Computed values

Compound & System & Functional & Remark & Lowest removal energy found among the sites, with any ligands supplied by the surface [eV] \\
\hline
silicon (100) surface, initially bare with p(2×2) buckled dimers, with 1.7 × 10¹⁴ N atoms/cm² adsorbed & removal of one surface atom as Si(g), 1.18 nm² supercell & RPBE//r2SCAN+rVV10 & not checked against measurements; a rebuilt layer, which a real surface needn't reach; an upper bound & 4.64 \\
HBr/Y$_{2}$O$_{3}$(111) (bixbyite phase, coverage 4.6 nm⁻², clean starting surface) & removal of one surface atom as YBr3(g), 1.94 nm² supercell & rev-vdW-DF2//r2SCAN+rVV10 & not checked against measurements; a rebuilt layer, which a real surface needn't reach; an upper bound & 6.20 \\
GaAs(110) surface carrying 11.8 adsorbed chlorine atoms per nm², with no adsorbates beforehand & removal of one surface atom as GaCl3(g), 1.35 nm² supercell & RPBE//r2SCAN+rVV10 & not checked against measurements; a rebuilt layer, which a real surface needn't reach; an upper bound & -0.02 \\
initially unpassivated 4H-SiC(11$\bar{2}$0) with 7.5 nm⁻² adsorbed Br & removal of one surface atom as CBr4(g), 1.07 nm² supercell & r2SCAN+rVV10 & not checked against measurements; an upper bound & 8.51 \\
Ge(111), with one Cl on each top Ge atom, after adsorbing 3.2 Cl per nm² & removal of one surface atom as GeCl4(g), 1.25 nm² cell & HSE06//r2SCAN+rVV10 & not checked against measurements; a rebuilt layer, which a real surface needn't reach; an upper bound & 0.53 \\
GaN(0001) with every outermost Ga singly capped (NH$_{2}$:NH$_{3}$ = 3:1), following NH$_{2}$ → Br ligand exchange at 2.9 nm⁻² & removal of one surface atom as GaBr3(g), 1.05 nm² supercell & RPBE//r2SCAN+rVV10 & not checked against measurements; a rebuilt layer, which a real surface needn't reach; an upper bound; the polar slab has an unscreened field & 3.47 \\
AlN(0001), with OH on three in four of the top Al atoms and H2O on the rest, after adsorbing 8.0 HF per nm² & removal of one surface atom as NH3(g), 1.00 nm² cell & RPBE//r2SCAN+rVV10 & not checked against measurements; a rebuilt layer, which a real surface needn't reach; an upper bound; the polar slab has an unscreened field; the starting surface has a lower form & 0.91 \\
initially bare Si0.5Ge0.5(100), with buckled dimers (p(2×2)), after adsorbing 1.6 O per nm² & removal of one surface atom as SiO(g), 1.23 nm² cell & r2SCAN+rVV10 & not checked against measurements; a rebuilt layer, which a real surface needn't reach; an upper bound; one random arrangement of the alloy & 4.50 \\
diamond(100)-(2×1), with one H on each dimer atom, after replacing 1.0 H per nm² by Cl & removal of one surface atom as CCl(g), 1.01 nm² supercell & rev-vdW-DF2//r2SCAN+rVV10 & not checked against measurements; an upper bound & 9.23 \\
(0001)-oriented α-phase Al$_{2}$O$_{3}$ (initially adsorbate-free) with 2 Cl substituted per O removed, at 2.9 O removed per nm² & removal of one surface atom as AlCl3(g), 1.37 nm² supercell & rev-vdW-DF2//r2SCAN+rVV10 & not checked against measurements; a rebuilt layer, which a real surface needn't reach; an upper bound & 5.22 \\
initially clean rutile GeO$_{2}$(110) with 5.6 O atoms per nm² each replaced by 2 Br atoms & removal of one surface atom as GeBr4(g), 1.07 nm² supercell & HSE06//r2SCAN+rVV10 & not checked against measurements; a rebuilt layer, which a real surface needn't reach; an upper bound; sensitive to the slab's thickness & -0.13 \\
initially bare VN(100) with 6.0 N per nm² removed and 3 Cl put in place of each & removal of one surface atom as VCl(g), 0.67 nm² supercell & RPBE//r2SCAN+rVV10 & not checked against measurements; a rebuilt layer, which a real surface needn't reach; an upper bound; its electronic state is in doubt & 3.90 \\
initially bare monoclinic WO3(001), after replacing 2.8 O per nm² by 2 Cl each & removal of one surface atom as WO2Cl2(g), 1.08 nm² cell & rev-vdW-DF2//r2SCAN+rVV10 & not checked against measurements; an upper bound & 3.00 \\
rearranged configuration of clean monoclinic ZrO$_{2}$(001) after HBr adsorption at 8.4 molecules/nm² & removal of one surface atom as H2O(g), 1.07 nm² supercell & HSE06//r2SCAN+rVV10 & not checked against measurements; a rebuilt layer, which a real surface needn't reach; an upper bound & 0.63 \\